PET-OMAD-S+D3(BJ) (machine-learned potential) run on beta-InSe in #194, two-dimensional (2D) nanosheet, 1-layer-thick film finished: E_form = -0.32 eV per atom